Computed values

Calculations on one adsorbed rhodium atom at a step with a triangular microfacet (B type) on the (111) surface of platinum with RPBE (remark: the same calculation in r2SCAN+rVV10 missed its lab check on barriers; functionals disagree on its spin) yield a hopping barrier on the upper terrace of 0.239 eV, a hopping barrier along the step's foot of 0.419 eV, a barrier for descending the step by a hop, from its upper edge of 0.616 eV, a Ehrlich-Schwoebel barrier by a hop (descent saddle less terrace saddle) of 0.211 eV, a barrier for descending the step by exchange, from its upper edge of 0.566 eV and a Ehrlich-Schwoebel barrier by exchange (descent saddle less terrace saddle) of 0.161 eV.
With PBEsol, we obtain for the band of the Hf-O stretch of OH bonded to Hf and Zn (one mode per cell) at the reacting site after the step Hf-O-H* + ZnEt2 → Hf-O-ZnEt* + C2H6 (earlier: HfCl4 binds at O-H and loses Cl as HCl, then H2O replaces the grafted group's Cl with OH, releasing HCl (three times)) on alpha-cristobalite SiO2 (101) surface carrying 4.9 × 10¹⁴ single silanols/cm² (simulation cell of 1.6 nm²) (remark: such values missed their lab check in r2SCAN+rVV10; another conformer than in r2SCAN+rVV10; the product may have lower forms) a harmonic wavenumber of 579 cm-1.
With PBE0-D3(BJ) on r2SCAN+rVV10 geometries, we obtain for the reaction Al-O + NH3 → Al-NH2 + H-O of one molecule with one Al-O bond in Al3O3N with an amorphous structure (lowest obtained in a survey of bonds of the same type) (remark: barely checked against measurements; a learned potential made the glass; probably about 0.2 eV too low, to judge by coupled cluster on molecules; the search is unsure in glasses with a metal; the attacked bond doesn't fully break; a higher saddle may lie on the way) a transition-state energy (relative to the free gas and the empty glass) of 0.79 eV.
With r2SCAN+rVV10, we obtain for a free-standing (100) slab of tetragonal (P42/nmc) Hf0.5Zr0.5O2 with 8 cation layers (3.6 x 3.6 x 5.2 Å reference cell for hkl, interleaved Hf and Zr planes, top and bottom surfaces each with 1 HF adsorbed per 37 Å² cell) (remark: not checked against measurements; the bare film is only metastable; it may have no barrier to the lower form; sensitive to the arrangement of H; only metastable) a change in ionisation energy from the bare film (from the bulk band edge, mean of both faces) of 0.41 eV.